1. the aqueous cleavage of the Si-N bond of Si(NHSiH3)2F-NHSiH3 (a cluster model of silicon nitride) by F⁻ with NH4⁺, 3 further explicit waters, etchant at 1 mol/L, its parts already together, associative path: ωB97M-V/C-PCM//B3LYP-D4 (remark: this method missed its lab check) ΔG of the product complex vs. separated reactants (25 °C) -26.8 kJ/mol
2. aqueous silicon–hydrogen bond oxidation in the Si(SiH3)3–H cluster model of Si with H2O2 as the oxidizer, with 3 extra water molecules treated explicitly, 1 mol L⁻¹ etchant, oxidation via a multistep mechanism: DLPNO-CCSD(T)/CBS//B3LYP-D4 plus ωB97M-V/SMD solvation (remark: this method missed its lab check) ΔG of the reactant complex vs. separated reactants (25 °C) 32.9 kJ/mol, free energy of TS1 with respect to the isolated reactants at 25 °C (Si–O formation with 2 H transfers) 131.9 kJ/mol, ΔG_IM relative to the sum of the isolated reactants (adduct intermediate, T = 25 °C) 130.3 kJ/mol, G(TS2) − G(separated reactants) at 25 °C (TS2: H–O formation, Si–H and O–O cleavage) 156.3 kJ/mol, ΔG of the product complex vs. separated reactants (25 °C) -382.5 kJ/mol